Computed values

At the HSE06 hybrid DFT level, ScPd2Sb (space group Fm-3m) shows an electronic DOS in a window of about ±0.4 eV centered on the Fermi energy of 0.213 states/eV per atom.
At the DFT (PBEsol) level, RuCo3Si8 (space group Cmmm) shows a B_0 of 193 GPa.
According to HISS, thiourea (CH4N2S) phase VI (space group Pnma) (at 1.5 GPa) has a calculated lowest direct bandgap of 4.901 eV and a hole eff. mass (directional harmonic avg.) of 1.604 m_e.
According to r2SCAN meta-GGA, VAu3 (space group Pm-3m) has a B_0 of 133 GPa.
According to PBE0, SiSn (space group P-3m1) (uniaxial strain ε = -1% along [11-20]) (remark: doubtful) has a calculated band-gap energy of 1.44 eV.
According to r2SCAN meta-GGA, Sn4PbSiN2 (space group P2/m) has a ΔE_f of 0.54 eV/atom.
At the r2SCAN meta-GGA level, Cu5AuAg2In6Sn2 (space group Fmm2) (+1.2% biaxial strain parallel to (010)) shows a cell volume per atom of 19.3 Å³/atom.
According to PET-OMat-S (machine-learned potential), Mn2Rh3Sb (space group P-3m1) has an elastic stiffness coefficient c44 of 37.86 GPa, a Poisson's ratio (Voigt–Reuss–Hill average) of 0.386, an aggregate compressional wave velocity V_P of 4.755 km/s, a v_t (polycrystal) of 2.047 km/s and an elastic Debye temperature θ_D of 278.1 K.